Simulation summary

[hybrid DFT (HSE06)] SiO₂/Al₀.₂₅Ga₀.₇₅N (polar faces), N atom (bonded to 1 Al at 1.87 Å and 3 Ga at 1.92 to 1.95 Å; 3.1 Å from the defect's centre; 3.9 Å into the Al0.25Ga0.75N from the interface at the metal face (0001) of Al0.25Ga0.75N) at a Ga dangling bond (backed by three N) with Si in place of the Ga (charge +1; spin moment 1 μB; 0.8 Å into the Al0.25Ga0.75N from the interface at the metal face (0001) of Al0.25Ga0.75N) in a stack (remark: one small model of the interface): intrinsic-atomic-orbital (IAO) charge of N (ground state) = -0.92 e
[hybrid DFT (HSE06)] Al₂O₃ layer on the (0001) surface of GaN, N atom (bonded to 3 Ga at 1.92 to 1.93 Å; 2.2 Å from the defect's centre; 6.1 Å into the GaN from the interface at the N face (000-1) of GaN) (the higher in binding energy of 2 such) at a Ga vacancy (charge -1; spin moment 2 μB; 6.1 Å into the GaN from the interface at the Ga face (0001) of GaN) in a stack (remark: one small model of the interface; the glass has partly ordered): intrinsic-atomic-orbital (IAO) charge of N (ground state) = -0.58 e